Relaxed structures from a DFT study of SiH2Cl adsorbed on Si-terminated NbSi2(10-12) precovered with 16.3 F per nm²

They can include metastable forms and reference structures, such as a clean host or a free molecule. Learned potentials proposed many of the starting structures, and made any amorphous part.

A slab (ClF25H2Nb27Si61), relaxed in rev-vdW-DF2 with the first 45 atoms held:
116
Lattice="14.3393 0 0 -4.658 10.7008 0 0 0 25" pbc="T T F"
Si 10.837 1.617 6
Si 6.56 2.243 6.037
Si -0.275 5.184 6
Si 9.787 5.81 6.037
Si 2.952 8.751 6
Si -1.325 9.377 6.037
Si 13.782 0.504 6.487
Si 2.67 4.071 6.487
Si 5.897 7.638 6.487
Nb 8.364 0.541 6.881
Si 4.105 1.081 6.863
Nb 11.592 4.108 6.881
Si 7.332 4.648 6.863
Nb 0.479 7.674 6.881
Si 10.559 8.215 6.863
Nb 0.284 2.986 7.313
Nb 3.511 6.553 7.313
Nb 6.738 10.12 7.313
Nb 1.702 0.082 7.744
Nb 4.929 3.648 7.744
Nb 8.156 7.215 7.744
Si 9.119 3.031 7.763
Si -1.993 6.598 7.763
Si 1.234 10.165 7.763
Si 12.238 1.901 8.138
Si 1.126 5.468 8.138
Si 4.353 9.035 8.138
Si 6.803 2.023 8.588
Si 2.526 2.649 8.626
Si 10.03 5.59 8.588
Si 5.753 6.216 8.626
Si -1.082 9.157 8.588
Si 8.981 9.783 8.626
Si 9.748 0.911 9.076
Si -1.364 4.478 9.076
Si 1.863 8.045 9.076
Nb 4.331 0.947 9.47
Si 0.071 1.487 9.451
Nb 7.558 4.514 9.47
Si 3.298 5.054 9.451
Nb 10.785 8.081 9.47
Si 6.525 8.621 9.451
Nb 10.589 3.393 9.901
Nb -0.523 6.96 9.901
Nb 2.704 10.526 9.901
Nb 11.985 0.522 10.274
Si 5.117 3.393 10.339
Nb 0.893 4.066 10.315
Si 8.318 6.993 10.351
Nb 4.097 7.62 10.367
Si -2.777 10.567 10.408
Si 8.219 2.3 10.785
Si 11.392 5.867 10.757
Si 0.308 9.436 10.779
Si 1.676 6.499 11.03
Si 2.792 2.409 11.231
Si 12.835 3.058 11.195
Si 6.014 6.045 11.196
Si 9.215 9.625 11.178
Si 4.943 10.188 11.208
Si 5.758 1.328 11.703
Si 8.97 4.921 11.662
Si -2.151 8.458 11.665
Nb 3.611 4.917 11.929
Nb 0.301 1.359 12.018
Nb 6.822 8.584 11.988
Si 10.387 1.842 12.083
Si -0.844 5.491 12.102
Si 2.397 9.267 12.127
Nb 6.676 3.827 12.419
Nb 9.849 7.408 12.405
Nb 3.494 0.229 12.547
Si 12.318 0.285 12.84
Nb 8.01 0.817 12.948
Nb 11.154 4.357 12.893
Nb 0.076 7.912 12.883
Si 1.2 4.471 12.976
Si 2.748 7.137 12.998
F 0.768 2.922 13.541
F 4.548 3.799 13.601
F 7.771 7.298 13.585
F 5.514 8.491 13.728
Si 7.036 5.771 14.131
F 9.734 8.981 14.107
Si -3.988 10.562 14.108
Si 3.959 2.213 14.22
Si 12.234 2.438 14.345
Si -2.958 6.816 14.512
F -1.418 7.507 14.546
Si 4.512 9.648 14.459
F -2.419 10.087 14.45
F 9.616 3.94 14.569
Si 0.348 10.347 14.649
F 6.562 0.241 14.749
Si 8.052 3.251 14.683
Si 1.723 5.876 14.773
F 5.652 6.249 14.777
F 8.707 1.678 14.859
F 11.868 5.276 14.925
F 0.765 8.738 14.883
F 2.754 2.738 15.137
F 3.533 8.615 15.242
F 5.194 2.287 15.279
F -0.89 2.861 15.31
F 11.278 1.75 15.44
F 8.037 5.825 15.412
F 0.198 0.309 15.567
F 5.492 10.1 15.638
F 2.995 5.469 15.654
F 0.614 6.192 15.883
F 10.836 7.326 15.923
F -0.23 10.589 16.122
Si 7.546 3.328 17.024
H 7.255 1.927 17.436
Cl 5.938 4.512 17.52
H 8.771 3.846 17.697

A slab (ClF25H2Nb27Si61), relaxed in rev-vdW-DF2 with the first 45 atoms held:
116
Lattice="14.3393 0 0 -4.658 10.7008 0 0 0 25" pbc="T T F"
Si 10.837 1.617 6
Si 6.56 2.243 6.037
Si -0.275 5.184 6
Si 9.787 5.81 6.037
Si 2.952 8.751 6
Si -1.325 9.377 6.037
Si 13.782 0.504 6.487
Si 2.67 4.071 6.487
Si 5.897 7.638 6.487
Nb 8.364 0.541 6.881
Si 4.105 1.081 6.863
Nb 11.592 4.108 6.881
Si 7.332 4.648 6.863
Nb 0.479 7.674 6.881
Si 10.559 8.215 6.863
Nb 0.284 2.986 7.313
Nb 3.511 6.553 7.313
Nb 6.738 10.12 7.313
Nb 1.702 0.082 7.744
Nb 4.929 3.648 7.744
Nb 8.156 7.215 7.744
Si 9.119 3.031 7.763
Si -1.993 6.598 7.763
Si 1.234 10.165 7.763
Si 12.238 1.901 8.138
Si 1.126 5.468 8.138
Si 4.353 9.035 8.138
Si 6.803 2.023 8.588
Si 2.526 2.649 8.626
Si 10.03 5.59 8.588
Si 5.753 6.216 8.626
Si -1.082 9.157 8.588
Si 8.981 9.783 8.626
Si 9.748 0.911 9.076
Si -1.364 4.478 9.076
Si 1.863 8.045 9.076
Nb 4.331 0.947 9.47
Si 0.071 1.487 9.451
Nb 7.558 4.514 9.47
Si 3.298 5.054 9.451
Nb 10.785 8.081 9.47
Si 6.525 8.621 9.451
Nb 10.589 3.393 9.901
Nb -0.523 6.96 9.901
Nb 2.704 10.526 9.901
Nb 11.981 0.5 10.269
Nb 0.884 4.07 10.33
Si 8.317 6.984 10.346
Si 5.102 3.398 10.351
Nb 4.092 7.617 10.396
Si -2.761 10.561 10.411
Si 11.421 5.878 10.702
Si 8.18 2.304 10.773
Si 0.329 9.427 10.826
Si 1.661 6.552 11.102
Si 9.252 9.592 11.12
Si 12.875 3.105 11.175
Si 6.002 6.029 11.202
Si 4.941 10.163 11.232
Si 2.788 2.403 11.253
Si 8.944 4.931 11.64
Si 5.761 1.331 11.694
Si -2.104 8.463 11.676
Nb 3.561 4.951 11.949
Nb 0.286 1.337 12.037
Nb 6.822 8.538 11.988
Si 10.328 1.84 12.078
Si -0.844 5.503 12.104
Si 2.452 9.222 12.092
Nb 6.677 3.819 12.428
Nb 9.879 7.397 12.379
Nb 3.515 0.229 12.56
Si 12.49 0.002 12.793
Nb 11.118 4.45 12.826
Si 1.194 4.304 12.931
Nb 8.017 0.827 12.956
Nb 0.166 7.86 12.96
Si 2.895 7.17 13.153
Si 12.367 2.237 13.476
F 4.564 3.835 13.603
F 7.824 7.278 13.563
F 0.72 2.823 13.669
F 5.711 8.662 13.924
Si 7.063 5.764 14.11
F 9.874 8.916 14.123
Si -3.923 10.526 14.114
Si 4.003 2.237 14.213
F 9.648 3.897 14.542
Si 11.388 6.692 14.524
Si 4.9 10.018 14.532
F -2.353 10.123 14.504
F -1.49 7.493 14.598
F 3.438 7.795 14.559
F 6.616 0.196 14.719
Si 8.061 3.269 14.697
Si 1.17 5.839 14.681
F 5.691 6.278 14.744
Si 0.383 10.35 14.661
F 8.696 1.693 14.916
F 11.882 5.137 14.886
F 10.892 0.138 15
F 0.756 8.746 14.972
F 12.634 2.396 15.055
F 5.282 2.299 15.224
F 2.83 2.768 15.165
F 8.069 5.813 15.391
F 0.21 0.304 15.541
F 2.455 5.632 15.629
F -0.003 5.616 15.76
F 10.753 7.124 15.921
F 4.35 9.628 15.98
F -0.177 10.67 16.128
Si 7.532 3.39 17.032
H 7.254 1.995 17.471
Cl 5.897 4.561 17.466
H 8.737 3.943 17.711

A slab (F25Nb27Si60), relaxed in rev-vdW-DF2 with the first 45 atoms held:
112
Lattice="14.3393 0 0 -4.658 10.7008 0 0 0 25" pbc="T T F"
Si 10.837 1.617 6
Si 6.56 2.243 6.037
Si -0.275 5.184 6
Si 9.787 5.81 6.037
Si 2.952 8.751 6
Si -1.325 9.377 6.037
Si 13.782 0.504 6.487
Si 2.67 4.071 6.487
Si 5.897 7.638 6.487
Nb 8.364 0.541 6.881
Si 4.105 1.081 6.863
Nb 11.592 4.108 6.881
Si 7.332 4.648 6.863
Nb 0.479 7.674 6.881
Si 10.559 8.215 6.863
Nb 0.284 2.986 7.313
Nb 3.511 6.553 7.313
Nb 6.738 10.12 7.313
Nb 1.702 0.082 7.744
Nb 4.929 3.648 7.744
Nb 8.156 7.215 7.744
Si 9.119 3.031 7.763
Si -1.993 6.598 7.763
Si 1.234 10.165 7.763
Si 12.238 1.901 8.138
Si 1.126 5.468 8.138
Si 4.353 9.035 8.138
Si 6.803 2.023 8.588
Si 2.526 2.649 8.626
Si 10.03 5.59 8.588
Si 5.753 6.216 8.626
Si -1.082 9.157 8.588
Si 8.981 9.783 8.626
Si 9.748 0.911 9.076
Si -1.364 4.478 9.076
Si 1.863 8.045 9.076
Nb 4.331 0.947 9.47
Si 0.071 1.487 9.451
Nb 7.558 4.514 9.47
Si 3.298 5.054 9.451
Nb 10.785 8.081 9.47
Si 6.525 8.621 9.451
Nb 10.589 3.393 9.901
Nb -0.523 6.96 9.901
Nb 2.704 10.526 9.901
Nb 11.992 0.528 10.311
Si 5.082 3.396 10.31
Nb 0.892 4.066 10.315
Si 8.32 7.026 10.353
Nb 4.094 7.629 10.366
Si -2.771 10.568 10.403
Si 8.233 2.267 10.727
Si 11.414 5.878 10.742
Si 0.31 9.436 10.78
Si 1.68 6.505 11.035
Si 2.783 2.413 11.24
Si 12.834 3.051 11.232
Si 5.996 6.067 11.181
Si 9.224 9.625 11.183
Si 4.934 10.181 11.238
Si 9.017 4.934 11.614
Si 5.742 1.347 11.688
Si -2.152 8.463 11.661
Nb 3.61 4.924 11.928
Nb 0.321 1.344 11.992
Nb 6.835 8.587 12.024
Si -0.81 5.497 12.073
Si 2.427 9.247 12.109
Si 10.34 1.907 12.176
Nb 6.665 3.839 12.327
Nb 9.849 7.406 12.411
Nb 3.496 0.233 12.542
Si 12.292 0.354 12.918
Nb 11.178 4.408 12.893
Nb 0.079 7.921 12.883
Nb 7.979 0.825 12.954
Si 1.198 4.439 12.981
Si 2.749 7.133 13.013
F 0.72 2.921 13.564
F 4.553 3.785 13.565
F 7.764 7.169 13.655
Si 8.64 3.264 13.754
F 5.553 8.572 13.79
F 9.738 8.947 14.115
Si -4.021 10.549 14.092
Si 3.987 2.217 14.234
Si 6.952 5.663 14.199
Si 12.084 2.328 14.354
F -2.433 10.109 14.42
Si -2.909 6.805 14.499
Si 4.537 9.734 14.524
F 9.715 4.193 14.646
F -1.421 7.59 14.55
Si 0.345 10.351 14.642
F 6.55 0.264 14.719
F 5.523 6.2 14.694
Si 1.685 5.871 14.774
F 8.444 2.069 14.914
F -2.291 5.294 14.858
F 0.789 8.751 14.883
F 2.758 2.743 15.116
F 5.214 2.332 15.285
F -1 2.696 15.29
F 3.56 8.68 15.279
F 11.006 1.968 15.494
F 0.188 0.274 15.562
F 7.77 5.606 15.576
F 2.941 5.472 15.679
F 5.522 10.179 15.699
F 0.552 6.187 15.86
F 10.837 7.229 15.915
F -0.239 10.599 16.11
